VBaF6 (11-20) surface (space group R-3), 7.4 Å film | DFT-HSE06 | calculated band-gap energy: 3.38 eV
BaCa3Ge2 (space group Pmc21) | HSE12+SOC | calculated band-gap energy: 0.85 eV